Simulation summary

| Compound | Space group | Case | Functional | Remark | Ionisation energy I at the semilocal level [eV] | CBM depth below vacuum (semi-local functional) [eV] |
|---|---|---|---|---|---|---|
| (0001) WMoN4H4 surface | No. 187 | - | r²SCAN+rVV10 | - | 2.82 | 1.00 |
| (001) Mg2HfO4 surface | No. 91 | atoms: as cut | r²SCAN+rVV10 | - | 5.08 | -0.51 |
| (001) beta-germanium diselenide surface | No. 14 | - | r²SCAN+rVV10 | - | 6.04 | 4.18 |
| (11-20) La2MgGeO6 surface | No. 148 | against: GaAs | DFT-r2SCAN | - | 6.65 | 1.68 |
| (010) TlNb3O8 surface | No. 71 | against: water | DFT-r2SCAN | - | 5.95 | 3.44 |
| (110) Cs8BaNi5Te10 surface | No. 8 | - | r²SCAN+rVV10 | from the mean of two faces 0.4 eV apart | 2.88 | 2.12 |
| (40-1) BiZn7O3F13 surface | No. 11 | - | r²SCAN+rVV10 | - | 8.26 | 7.30 |
| (101) Hf2ReN5 surface | No. 58 | - | r²SCAN+rVV10 | a learned potential puts a cut that couldn't be used 0.25 J/m² lower | 6.30 | 4.18 |